When Mg2LaTaO6 (C2/m) is calculated with SevenNet-l3i5+D3(BJ) (machine-learned potential), the wavenumber of the lowest-lying optical phonon at the Brillouin zone centre (negative if imaginary) is -111.8 1/cm.
We ran DFT-LDA on Sn2Cu3Ag3 (Pmm2) and found that its formation energy is 0.1 eV per atom.
When Ga3In9Se6TeS5 (P31m) (ε_biax = -3% in the (0001) plane) is calculated with PBEsol+D3(BJ), the electron effective mass m* is 0.13 m_e.
When W3Mo2Si10 (Fmmm) (+4.5% uniaxial strain along [100]) is calculated with PET-MAD-S 1.6 (machine-learned potential), the mean atomic volume is 14 Å³/atom.
When cristobalite-type boron phosphate (I-4) (ε_[110] = -1.5%, uniaxial) is calculated with DFT (PBE), the static εr is 5.
When magnesium metagermanate (MgGeO3) (Cm) (under +4.5% shear between [010] and [100]) is calculated with rigid-ion Morse (force field), the energy relative to the unstrained structure is 4.887 meV atom⁻¹ and the stress in shear is 3.192 GPa.
When PtCuS2 (P-3m1) is calculated with MACE-MPA-0 (machine-learned potential), the formation energy is -0.1 eV per atom.
When HfTiV2O8 (Pm) (-3% biaxial strain in the (001) plane) is calculated with DFT (r2SCAN), the DOS within ~0.4 eV of EF is 0.148 states/eV per atom, the spin polarization P close to the Fermi level is 99.66 % and the maximum spin magnetic moment on a single atom is 1.090 μB.